DFT results

According to r²SCAN, Sc5Sb4As (space group I4/mmm) has a shear modulus of 43.3 GPa, a modulus of elasticity in tension of 108 GPa, a ν of 0.25, a calculated density of 5.34 g/cm^3, a modulus of hydrostatic compression of 72.8 GPa and an A$_{U}$ of 0.80.
According to r²SCAN, In$_{5}$AuCa (space group P4/mmm, No. 123) has a shear modulus of 15.0 GPa, a modulus of elasticity in tension of 41.0 GPa, a ν of 0.37, a calculated density of 7.73 g/cm^3, a modulus of hydrostatic compression of 52.7 GPa and an A$_{U}$ of 1.2.
At the r2SCAN+rVV10 level, AgYSr$_{2}$Se$_{4}$ (space group P2/m, No. 10) shows a shear modulus of 27.2 GPa, a modulus of elasticity in tension of 70.2 GPa, a ν of 0.29, a calculated density of 5.31 g/cm^3, a modulus of hydrostatic compression of 56.1 GPa and an A$_{U}$ of 0.42.
At the r²SCAN level, Cu$_{2}$CaSrP$_{2}$ (space group P-3m1, No. 164) shows a shear modulus of 54.6 GPa, a modulus of elasticity in tension of 132 GPa, a ν of 0.21, a calculated density of 4.50 g/cm^3, a modulus of hydrostatic compression of 74.2 GPa and an A$_{U}$ of 0.37.
At the r²SCAN level, AgMg$_{2}$Ba (space group Cmcm, No. 63) shows a shear modulus of 15.6 GPa, a modulus of elasticity in tension of 39.3 GPa, a ν of 0.26, a calculated density of 4.14 g/cm^3, a modulus of hydrostatic compression of 25.6 GPa and an A$_{U}$ of 0.85.
At the r2SCAN+rVV10 level, C7H9Cl4Hg2NO (space group P-1) shows a shear modulus of 4.8 GPa, a modulus of elasticity in tension of 13.2 GPa, a ν of 0.36, a calculated density of 3.47 g/cm^3, a modulus of hydrostatic compression of 15.8 GPa and an A$_{U}$ of 2.8.
According to r²SCAN, Cu$_{2}$VO$_{7}$As (space group Cm, No. 8) has a shear modulus of 29.4 GPa, a modulus of elasticity in tension of 75.5 GPa, a ν of 0.28, a calculated density of 4.37 g/cm^3, a modulus of hydrostatic compression of 26.3 GPa and an A$_{U}$ of 7.1.
At the r2SCAN+rVV10 level, C$_{8}$H$_{6}$N$_{6}$O$_{5}$ (space group P-1, No. 2) shows a shear modulus of 4.8 GPa, a modulus of elasticity in tension of 12.9 GPa, a ν of 0.35, a calculated density of 1.77 g/cm^3, a modulus of hydrostatic compression of 13.0 GPa and an A$_{U}$ of 5.3.
According to r²SCAN, LaNi5Sn (space group P63/mmc) has a shear modulus of 47.0 GPa, a modulus of elasticity in tension of 127 GPa, a ν of 0.35, a calculated density of 8.86 g/cm^3, a modulus of hydrostatic compression of 139 GPa and an A$_{U}$ of 0.62.
At the r²SCAN level, Ba2(NO3)(OH)3 (space group P-62m) shows a shear modulus of 15.8 GPa, a modulus of elasticity in tension of 42.7 GPa, a ν of 0.36, a calculated density of 4.05 g/cm^3, a modulus of hydrostatic compression of 49.2 GPa and an A$_{U}$ of 0.92.
At the r²SCAN level, Ni$_{12}$Dy$_{2}$As$_{7}$ (space group P-6, No. 174) shows a shear modulus of 53.6 GPa, a modulus of elasticity in tension of 145 GPa, a ν of 0.35, a calculated density of 9.09 g/cm^3, a modulus of hydrostatic compression of 161 GPa and an A$_{U}$ of 0.06.
At the r²SCAN level, WMoMn2P4 (space group P-6m2) shows a shear modulus of 117 GPa, a modulus of elasticity in tension of 278 GPa, a ν of 0.19, a calculated density of 7.64 g/cm^3, a modulus of hydrostatic compression of 145 GPa and an A$_{U}$ of 0.61.
According to r²SCAN, Zr$_{5}$Sb (space group Cmmm, No. 65) has a shear modulus of 33.5 GPa, a modulus of elasticity in tension of 90.5 GPa, a ν of 0.35, a calculated density of 7.06 g/cm^3, a modulus of hydrostatic compression of 99.8 GPa and an A$_{U}$ of 4.4.
According to r²SCAN, La6Ag5 (space group Immm) has a shear modulus of 11.1 GPa, a modulus of elasticity in tension of 30.3 GPa, a ν of 0.37, a calculated density of 7.05 g/cm^3, a modulus of hydrostatic compression of 36.6 GPa and an A$_{U}$ of 0.45.
At the r²SCAN level, Ta$_{4}$GeB (space group P4/mcc, No. 124) shows a shear modulus of 148 GPa, a modulus of elasticity in tension of 365 GPa, a ν of 0.24, a calculated density of 14.8 g/cm^3, a modulus of hydrostatic compression of 232 GPa and an A$_{U}$ of 0.09.
According to r²SCAN, Y4CuAg3 (space group P4/mmm) has a shear modulus of 31.7 GPa, a modulus of elasticity in tension of 83.0 GPa, a ν of 0.31, a calculated density of 6.68 g/cm^3, a modulus of hydrostatic compression of 72.7 GPa and an A$_{U}$ of 0.06.